First-principles data

Q: What does r2SCAN+rVV10 give for a free-standing (010) film of 3 cation layers cut from polar orthorhombic (Pca21) Hf0.5Zr0.5O2 (polar axis c, Hf and Zr in alternate planes, bare) (remark: not checked against measurements; it may have no barrier to the lower form; only metastable)?
A: The size of the in-plane polar shift between the cation and anion sublattices in the middle of the film is 0.231 Å and the abs. OOP polar displacement, cations vs. anions, film center is 0.016 Å.